DD-r2SCAN gives interstitial N in wurtzite AlN [P63mc] (net spin 1 μB at charge +2 and 2 μB at charge +1) a generalized coordinate change ΔQ, charge states +2/+1 of 2.50 amu^½ Å and a maximum displacement of any atom between the q = +2 and q = +1 geometries of 0.35 Å.
r2SCAN meta-GGA gives a Sb_N center in divanadium nitride [P-31m] (most stable of the symmetry-inequivalent sites) (remark: not checked against measurements) a solution energy of Sb relative to bulk Sb and N2 of 9.03 eV.
RPBE//rev-vdW-DF2 gives c-CH2CH2CH2CH2CH on RuAl(110) with mixed Al/Ru termination (remark: the same calculation in rev-vdW-DF2 missed its lab check) a formation energy (reference species: CH4(g), H2(g)) of 4.96 eV.
harmonic transition-state theory on optB88-vdW//rev-vdW-DF2 gives HCOOH* decomposition to COOH* + H* over Ru(10-15) in the presence of coadsorbed ethylcyclopentadienyl (EtCp) at 1.8 nm⁻² (A = 1.69 nm²) (remark: the same calculation in rev-vdW-DF2 missed its lab check on clean surfaces' barriers; an adsorbed state may be short-lived; the saddle is mainly another motion than the bond's breaking) a log10 of the forward rate constant in s⁻¹ at 200 °C of 11.6, a log10 of the forward rate constant in s⁻¹ at 300 °C of 11.9 and a log10 of the forward rate constant in s⁻¹ at 400 °C of 12.0.
HSE06 hybrid DFT predicts that Be_Ga–Te_As in gallium(III) arsenide (lowest-energy configuration for each charge state) has a ΔEf (q = 0) at a hydrostatic volume change ΔV/V0 = -1.5% of -8 meV, a ΔEf (q = 0) at a hydrostatic volume change ΔV/V0 = +1.5% of 6 meV, a formation energy relative to the unstrained crystal at -2% biaxial strain in the (001) plane, most stable orientation, defect charge 0 of -15 meV, a formation energy relative to the unstrained crystal at +2% biaxial strain in the (001) plane, most stable orientation, defect charge 0 of 7 meV, a ΔE_form (-1% strain, uniaxial stress ∥ [110], q = 0, most stable orientation) of -5 meV and a ΔE_form (+1% strain, uniaxial stress ∥ [110], q = 0, most stable orientation) of 1 meV.
HISS predicts that near-interface O vacancy in SiO2/Si(111) (a-SiO2 side, 2.2 Å from interface 2, site with 2 Si nearest neighbors) (remark: one site in one model; shallow levels aren't counted) has a charge state stable for all Fermi levels in the Si band gap of 0.00 e.
HSE06 ΔSCF on r2SCAN geometries gives a Ga atom (neighbours O at 1.87, 1.94, 1.95, 1.96 and 2.06 Å; nearest metal Ga at 2.77 Å) in a-In–Ga–Zn–O with cation ratio In:Ga:Zn = 1:1:2 (pristine structure from quench run 8) (remark: not checked against measurements; a learned potential made the glass) a gallium 2p core-level binding energy minus its mean value in the film without defects of -0.01 eV.
rev-vdW-DF2 predicts that an antiparallel bilayer of boron phosphide on WS2 sliding from AbA Ba to AbA Cb stacking (site order bottom to top, uppercase = anion, coherently strained layers) (remark: not checked against measurements) has a peak interlayer shear stress (out of AbA Cb stacking) of 591 MPa.
PBEsol on HSE06 geometries predicts that a Mo_Al center in α-aluminium oxide (charge +2, spin 1/2, about C1 symmetry, nucleus: Al with 6 O at 1.85 to 1.98 Å, 3.57 Å from the atom with the most spin) (remark: the isotropic part lacks core polarization) has an a_iso(²⁷Al) of 10.6 MHz and an axial part b of the aluminum-27 hyperfine interaction (A∥ = A_iso + 2b) of 1.12 MHz.
HSE06 hybrid DFT predicts that N_O–Zn_In in c-indium sesquioxide (charge +2, spin 1, on the In site with 6 O at a mean 2.19 Å, about C1 symmetry, nucleus: In with 5 O at 2.09 to 2.18 Å, 2.68 Å from the atom with the most spin) has a ¹¹⁵In nuclear quadrupole coupling constant of 302 MHz, an EFG asymmetry parameter η of 0.15, a Voronoi atomic spin population ρ of 0.015 electrons, a spin-up minus spin-down s occupation in the atom's PAW sphere of -0.001 electrons, a spin-up minus spin-down p occupation in the atom's PAW sphere of 0.004 electrons and an integrated d spin density inside the atomic PAW sphere of 0.006 electrons.
ωB97M-V/C-PCM//B3LYP-D4 gives the HF2⁻-mediated aqueous cleavage, with NH4⁺, of the Si-Si bond of SiH-Si at a cage corner, in a ten-atom silicon cluster model capped with H mimicking a (111) face (3 additional explicit water molecules, 1 M preassociated etchant, associative pathway) (remark: this method missed its lab check; the change with temperature is unreliable; rough, as its top isn't a saddle) a log10 of the Eyring rate constant per bond (s⁻¹) at 80 °C and 1 M preassociated etchant of -7.3.
DFT-LDA gives Mg+Mo co-substituted HfO2 with the tetragonal P42/nmc structure (cation-site fractions: 3.12% Mg, 3.12% Mo) (0 GPa, Hf30MgMoO64 quasirandom supercell, single configuration) (remark: the same calculation in r2SCAN+rVV10 missed its lab check) an energy above the polar orthorhombic phase (Pca2_1) of 47.8 meV per formula unit.
r2SCAN meta-GGA predicts that nitrogen segregated at the Cu(001)∥TiN(001) coincidence interface (most energetically favourable site, 1 impurity atom per 0.83 nm², cell matching 13:9, misorientation 33.7°, strain on TiN 1.5%/1.5%) (remark: an idealized interface, with no sites tried inside the TiN) has a distance from the N solute to the nearest Ti atom of 1.90 Å, a distance from the N solute to the nearest Cu atom of 1.97 Å, a q_Bader of the N solute of -1.39 e and a Voronoi polyhedral volume of the N solute atom of 8.1 Å3.
r2SCAN meta-GGA predicts that an O atom (bonded to 1 In and 2 Ga; 2.74 Å from the defect) at interstitial H (charge -1; as a hydroxyl; nearest metals Ga at 2.3 Å, Ga at 2.5 Å, In at 2.6 Å, Ga at 2.6 Å and In at 2.9 Å) in a-In-Ga-O (cation ratio In:Ga = 1:1) (remark: such values missed their lab check; a learned potential made the glass; metals trap two of the electrons, and in HSE06 such forms are almost never as stable as charge +1; includes a lasting rearrangement of the glass) has a ¹⁷O NMR quadrupolar coupling parameter C_Q of 6.00 MHz and an EFG asymmetry parameter η of 0.47.
optB88-vdW//rev-vdW-DF2 predicts that the decomposition of surface-bound RhF6 to surface-bound RhF5 and F on Si-terminated MnP-type RhSi(011) (b < a < c) bearing a Rh precoverage of 20.2 per nm² (A = 1.58 nm²) (remark: the same calculation in rev-vdW-DF2 missed its lab check on clean surfaces' barriers; an adsorbed state may be short-lived) has a forward barrier Ea,fwd, referenced to the adsorbed reactant of 0.33 eV.
DD-r2SCAN gives a Zn_Si center in 4H-carborundum (hexagonal (h) Si lattice site, total magnetic moment 2 μB in charge state 0 and 1 μB in charge state -1, metastable form for charges 0 and -1) (remark: the spin is unsure; such values missed their lab check) a reorganisation energy λ for q = 0, starting at the q = -1 equilibrium geometry of 0.31 eV, a Huang–Rhys factor in charge state 0, starting from the geometry of charge state -1 of 5.8, an effective phonon energy at charge 0, 0/-1 configuration coordinate of 45 meV, a reorganisation energy λ for q = -1, starting at the q = 0 equilibrium geometry of 0.32 eV, a Huang–Rhys factor in charge state -1, starting from the geometry of charge state 0 of 5.3 and an effective phonon energy at charge -1, 0/-1 configuration coordinate of 52 meV.
HSE06 hybrid DFT predicts that a Ru_i center in orthorhombic perovskite lead zirconium oxide [Pbam] has a r_min(Ru–O), charge state q = +5 of 1.88 Å, a r_min(Ru–O), charge state q = +4 of 1.88 Å, a r_min(Ru–O), charge state q = +3 of 2.01 Å, a r_min(Ru–O), charge state q = +2 of 2.12 Å, a r_min(Ru–O), charge state q = +1 of 2.14 Å and a r_min(Ru–O), charge state q = 0 of 2.14 Å.
PBEsol ΔSCF on r2SCAN geometries gives an O atom (bonded to 3 Mo at 2.07 to 2.18 Å; 3.3 Å from the defect's centre; 1.3 Å outside the electrode's outer plane) at Ti on Al's site (2.3 Å into the amorphous Al2O3 from the electrode's outer plane) in a stack of amorphous Al2O3 capacitor with Mo(110) electrodes and 6.2 excess O atoms per nm² (remark: atoms' shifts narrowly missed their lab check; one small model of the interface; the stack has a lower, rebuilt form; includes a wider rearrangement of the stack; atoms move off their sites; the shift's zero is unsure by a few tenths of an eV) an O 1s XPS chemical shift from the mean binding energy 3–5.5 Å from the metal electrode in defect-free amorphous Al2O3 of -1.27 eV, an O 1s core-level shift in the initial-state approximation, referenced to the average over sites 3–5.5 Å from the metal in defect-free a-Al2O3 of 0.58 eV and a final-state component of the O 1s CLS vs. the mean line in defect-free a-Al2O3 at 3–5.5 Å from the metal of -1.85 eV.
DD-r2SCAN gives Si_Hf–Ta_Hf in ferroelectric orthorhombic hafnium dioxide (lowest-energy configuration for each charge state) (remark: not checked against measurements) a defect relaxation volume in charge state -1 at EF = E_VBM of 2.6 Å3, a relaxation volume ΔV_rel of the -1 charge state, Fermi energy at the conduction band edge of 0.7 Å3, a linear strain dependence of the formation energy under in-plane biaxial tension on (001), defect charge -1, Fermi level pinned at the valence band edge of -170 meV/% and a formation energy change per unit tensile strain under [100] uniaxial stress, q = -1, EF at the valence band maximum of -61 meV/%.
BEEF-vdW on rev-vdW-DF2 geometries predicts that an ordered monolayer of the phosphonic acid C18H39O3P (R-PO(OH)2 → RPO3* + H2, R = octadecyl) on bare Ir(111) (5.24 molecules per nm², 1 per cell) (remark: not checked against measurements) has a bare-substrate work function of 5.72 eV.
rev-vdW-DF2 gives the reaction MoO2Cl2* + SiI3* → MoO2Cl* + SiClI3* on Si-terminated hexagonal MoSi2(10-11) (remark: this method puts whole depositions too far uphill; the surface itself rearranges; an adsorbate has partly split) a reaction energy for separately adsorbed reactants and products of 0.97 eV.
LAK on r2SCAN geometries gives InAlP2 (P-4m2) with O on 6.25% of the P sites (1.4×10²¹ cm⁻³) (ordered alloy, periodic array of neutral dopants, at the undoped r2SCAN lattice, no spin-orbit coupling) (remark: not checked against measurements) an atom-projected weight of O at the conduction band edge EC of 0.7 % and a spin splitting at the bottom of the conduction band (E_minority − E_majority) of 0.032 eV.
RPBE predicts that OH on the bare ZrN(100) surface (molecular adsorption, coverage 0.73 nm⁻²) (remark: the same calculation in r2SCAN+rVV10 missed its lab check; the program warned about an electronic state) has an Ead (negative values indicate attraction to the surface) of -4.19 eV.
harmonic transition-state theory on rev-vdW-DF2 gives the splitting of adsorbed SiH3Cl into adsorbed SiH3 and one chlorine adatom on the silicon-terminated (210) face of HfSi (axis lengths b < c < a) (remark: this method missed its lab check on barriers; it probably has a faster way to split) a log10 of the forward rate constant in s⁻¹ at 200 °C of 12.5, a log10 of the forward rate constant in s⁻¹ at 300 °C of 12.5, a log10 of the forward rate constant in s⁻¹ at 400 °C of 12.6, a log10 kb (s⁻¹ per site, unit coverages) at 300 °C of 8.3 and a log10 of the reactive uptake coefficient per gas-surface collision at T = 300 °C of 0.0.
RPBE//r2SCAN+rVV10 predicts that the reaction O-W(NtBu)2(NMe2)* + NH2 → O-W(NtBu)2(NMeCH2)* + NH3 (hydrogen abstraction by a radical; following O-H* + W(NtBu)2(NMe2)2 → O-W(NtBu)2(NMe2)* + HNMe2; the grafted W is bonded to one O of the surface) on low-cristobalite SiO2(101) carrying 4.9 single (Q³) SiOH groups per 100 Å² (simulation cell of area 1.63 nm²) (remark: not checked against measurements; no other adsorption site was searched) has an E(pre-reaction complex) − E(surface) − E(gas-phase reactant) of 0.07 eV.
G0W0@ωB97X-D3(BJ)//ωB97X-D3(BJ) predicts that gaseous InCpMe (name: (cyclopentadienyl)(methyl)indium) (remark: not checked against measurements) has a binding energy of the occupied level numbered 13 from the HOMO, degenerate sets counted once of 21.8 eV, a binding energy of the occupied level numbered 14 from the HOMO, degenerate sets counted once of 22.1 eV, a binding energy of the occupied level numbered 15 from the HOMO, degenerate sets counted once of 23.8 eV, a binding energy of the occupied level numbered 16 from the HOMO, degenerate sets counted once of 23.9 eV and a binding energy of the occupied level numbered 17 from the HOMO, degenerate sets counted once of 26.6 eV.
ωB97X-D3(BJ) gives gaseous SbH(NEtMe)2⁺ (doublet, cation of: bis(ethylmethylamido)hydridoantimony) a lowest Hirshfeld spin population on one ethylmethylamido ligand of -0.01 and a highest Hirshfeld spin population on one ethylmethylamido ligand of 0.93.
HSE06 on r2SCAN geometries predicts that an O atom (neighbours Ga at 1.84 Å (which has 3 O), Ga at 1.84 Å (4 O), Zn at 2.03 Å (4 O); 3.35 Å from the defect) at an O vacancy holding one H (charge 0; as H on metal; the missing O was bonded to 3 Ga; nearest metals Ga at 1.6 Å, Ga at 2.0 Å, Ga at 2.1 Å, Zn at 3.2 Å and Zn at 3.3 Å) in a-Ga-Zn-O (cation ratio Ga:Zn = 1:1) (remark: not checked against measurements; a learned potential made the glass; it may ionize in a larger cell; this form is never the stable one in HSE06) has a ¹⁷O Fermi contact term of -67.4 MHz, a principal value of A(¹⁷O) with the smallest magnitude of -55.8 MHz, a principal ¹⁷O hyperfine coupling constant of intermediate magnitude of -55.9 MHz and a ¹⁷O hyperfine coupling Azz (largest-magnitude principal value) of -90.5 MHz.
a mean-field microkinetic model on RPBE//rev-vdW-DF2 (worse than guessing on published processes) gives thermal ALD of CuAl on Al/Cu-terminated η2-CuAl(001) (axes b < c < a) from Cu(dmap)2, then Al(N(CH3)2)3, then H2 (doses: 10 Pa for 2 s then 100 Pa for 10 s then 100 Pa for 10 s, with 5 s purges, dmap: 1-dimethylamino-2-propoxide) (remark: this model missed its lab check; growth from the precursor alone may be false; the precursor already loosens a ligand as it lands; the model has no sink for the precursor's carbon, so any that stays limits growth; saturation is unsure, as dense layers rebuild the surface; unlimited, CVD-like growth from an endless supply of gas, off the film's composition, with solid C favoured; the co-reactant alone keeps depositing its own metal) a net Al atom uptake per ALD cycle at 300 °C of 180000 atoms/nm², a net Cu atom uptake per ALD cycle at 300 °C of 82 atoms/nm², a net Al atom uptake per ALD cycle at 400 °C of 39000 atoms/nm² and a net Cu atom uptake per ALD cycle at 400 °C of 3600 atoms/nm².
RPBE ΔSCF on r2SCAN+rVV10 geometries predicts that a C atom (bonded to H and 2 C, and to 3 Co of the surface) of intact adsorbed CoCp2 on clean Co(0001) surface (adsorbed at an areal density of 1.19/nm²) (remark: its lab check passed, but had no case like this; partly dissociated, with a bond stretched by over 18%; at best metastable, as a reacted form is lower) has a C 1s core-level binding energy (CLBE, Fermi-level reference, aligned to one measured peak) of 284.57 eV.
HSE06 hybrid DFT predicts that N on O's site near the interface of amorphous Al2O3 on amorphous InGaZnO4 (6.6 Å into the amorphous InGaZnO4 from interface 2, at a site bonded to 2 Ga + 1 In + 1 Zn) (remark: one site in one model; this method missed its lab check) has a one third of the trace of the 14N hyperfine tensor A, atom with the most spin, charge state +3 of 15.3 MHz.
r2SCAN+rVV10 predicts that a single O vacancy near where noncrystalline Al2O3 meets the (001) face of SnO (Al2O3 (amorphous), 4.9 Å in from interface 2, site with aluminum coordination 3, μe at the SnO valence band top, energy referred to O2 molecules) (remark: one site in one model; not checked against measurements) has a formation energy of the defect with charge q = +1 of 7.20 eV and a formation energy of the defect with charge q = 0 of 6.75 eV.